DFT results

crystal; space group; system; method; remark; result; measured
Sb4Se3Te3; C2/m; sheet, 1L nanosheet; HSE06; -; theoretical energy gap 0.95 eV; bulk Sb2Se1.5Te1.5 (alloy): optical gap = 0.09 eV (optical properties)
InGa5Se4S2; Cm; sheet, 2 ML; LDA; -; theoretical direct band gap 1.482 eV; -
(001) CrB-type vanadium monoboride surface; -; 7.4 Å slab; PBE; -; electron work function 3.97 eV; -
Zr3GeO8; I-42m; Ta substituting for Zr (4-fold site), 1 in 6; SevenNet-l3i5 (machine-learned potential); -; substitutional energy 1.95 eV; -
MoSiC2; R3m; N substituting for C (3-fold site), 1 in 14; PBEsol; doubtful: the average over energy may be far from the value at the Fermi level itself, and can even change the other way; density of states within about 0.4 eV of the Fermi energy 0.517 states/eV per atom; -
(010) AuCu3Sn4 surface; C2/m; 4.3 Å slab; PET-OMat-S (machine-learned potential); -; specific surface energy 0.70 J/m2; -
MnTaO4; C2/m; -; PET-OMat-S (machine-learned potential); -; average volume per atom 13.3 Å3/atom; -
Mn3Pd2Au; Cmmm; -; MACE-MPA-0 (machine-learned potential); doubtful: it relaxed to a cell whose proportions differ from the given one's by over 8%; heat of formation -0.17 eV/atom; -
BaPbMoWO8; I-4; -; PBEsol; -; average electron effective mass 2.02 m0; -
Al3Sb2As; P3m1; Ge at the Al position (Ge_Al) (next to 1 As and 3 Sb), site fraction 1/12; PBE+D3; doubtful: the moment doesn't fit the electron count, so bands are partly filled on this k-mesh; "total spin moment ms of the cell 0.552 Bohr magnetons; maximum local spin moment 0.104 Bohr magnetons"; -
(11-20) AlBN2 surface; R3m; 8.5 Å slab; rSCAN; -; IP 5.28 eV; -
hexagonal Gd2O3; P-3m1; (0001) surface, 5.8 Å film; PBEsol; -; "avg. NN distance rNN 2.303 Å; film thickness (nucleus to nucleus) 4.172 Å; min. internuclear distance 2.232 Å"; -
cadmium(II) telluride (CdTe); -; -; Stillinger-Weber (force field); -; compression modulus 43 GPa; bulk modulus = 43.7 GPa
Al2SeS; -; P at the Se position (P_Se) in a sheet, site fraction 1/9; PBE; doubtful; total spin moment ms of the cell 1 Bohr magnetons; -
Nb2CN; P-3m1; (10-10) surface, 5.2 Å film; SevenNet-l3i5 (machine-learned potential); -; specific surface energy 2.22 J/m2; -
Na5Cl3I2; C2/m; -; PET-OMat-S (machine-learned potential); -; "VRH shear modulus G 10.51 GPa; E_VRH 26.36 GPa"; -